compound  space group  system  theory  remark  result
Ac₂Cu₂O₅  C2/m  (001) surface plane, 9.8 Å film  PBEsol  -  density of states within about 0.2 eV of the Fermi level 0.218 states/eV per atom
ZrRuIn  Cmcm  (001) surface plane, 11.0 Å film  HSE06  -  density of states within about 0.2 eV of the Fermi level 0.736 states/eV per atom
Mo₂ReS₅Te  Cm  -  MS-PBEl  -  density of states within about 0.2 eV of the Fermi level 0.388 states/eV per atom
Ta₅Fe  P4/mmm  (101) surface plane, 12.1 Å film  r²SCAN+rVV10  -  density of states within about 0.2 eV of the Fermi level 0.891 states/eV per atom; spin polarisation near the Fermi level -2.56 %; largest spin moment on one atom 1.789 μB
Hf₄CN₃  P4/mmm  (110) surface plane, 4.5 Å film  r2SCAN  doubtful  density of states within about 0.2 eV of the Fermi level 0.448 states/eV per atom
NbPd₂  I4/mmm  (110) surface plane, 7.1 Å film  optB88-vdW  -  density of states within about 0.2 eV of the Fermi level 0.820 states/eV per atom
Pt₃GeBi₅  P31m  (101̄0) surface plane, 5.7 Å film  HSE06  doubtful  density of states within about 0.2 eV of the Fermi level 0.543 states/eV per atom
NbWMo3  I4mm  (100) surface, 6.3 Å film  r²SCAN+SOC  -  density of states within about 0.2 eV of the Fermi level 0.950 states/eV per atom
La₂NiS  Cmcm  -  HSE06  -  density of states within about 0.2 eV of the Fermi level 0.540 states/eV per atom
TiSn₂  Fddd  (010) surface plane, 9.7 Å film  HSE06  -  density of states within about 0.2 eV of the Fermi level 0.471 states/eV per atom
Sr₂Ag₂In  -  (101) film, about 9 Å thick (on the ordered crystal's own axes)  rev-vdW-DF2  -  density of states within about 0.2 eV of the Fermi level 0.634 states/eV per atom
Sr₂Ag₆Sn  P3̄m1  (101̄0) surface plane, 10.3 Å film  PBEsol  -  density of states within about 0.2 eV of the Fermi level 0.444 states/eV per atom
Pt₂PdB  Cmcm  (100) surface plane, 5.1 Å film  r²SCAN+SOC  -  density of states within about 0.2 eV of the Fermi level 0.512 states/eV per atom
Mg₃Ir₂RhGa₃  P6̄2m  (101̄0) surface plane, 12.6 Å film  LDA  -  density of states within about 0.2 eV of the Fermi level 0.378 states/eV per atom
TaWN  P31m  (101̄0) surface plane, 18.0 Å film  optB88-vdW  -  density of states within about 0.2 eV of the Fermi level 0.554 states/eV per atom
FeCo₂  P3̄m1  (112̄0) surface plane, 7.9 Å film  BEEF-vdW  -  density of states within about 0.2 eV of the Fermi level 1.050 states/eV per atom; spin polarisation near the Fermi level -73.15 %; largest spin moment on one atom 2.860 μB
TaMo₈  I4/mmm  -  HISS  -  density of states within about 0.2 eV of the Fermi level 0.373 states/eV per atom
Au₂Sn₃  P6₃/mmc  (0001) surface plane, 6.6 Å film  PBEsol  -  density of states within about 0.2 eV of the Fermi level 0.537 states/eV per atom
MgY₂  Cmcm  (001) surface plane, 10.8 Å film  r2SCAN  -  density of states within about 0.2 eV of the Fermi level 1.391 states/eV per atom
RuIr₈  I4/mmm  (110) surface plane, 11.5 Å film  r2SCAN  -  density of states within about 0.2 eV of the Fermi level 0.955 states/eV per atom
Sr₃AgIn  -  (001) film, about 11 Å thick ({110} on the underlying tetragonal axes), with Sn for the outermost In  r2SCAN  doubtful  density of states within about 0.2 eV of the Fermi level 0.651 states/eV per atom
La8PtAu2  -  (110) film, about 10 Å thick (on the ordered crystal's own axes), with Y for the outermost La  HISS  -  density of states within about 0.2 eV of the Fermi level 0.933 states/eV per atom
SmRh2B2C  I4/mmm  (100) surface, 3.8 Å film  PBEsol  -  density of states within about 0.2 eV of the Fermi level 1.880 states/eV per atom; spin polarisation near the Fermi level 75.71 %; largest spin moment on one atom 5.354 μB
Sc2PBi  P63/mmc  -  r2SCAN  -  density of states within about 0.2 eV of the Fermi level 0.428 states/eV per atom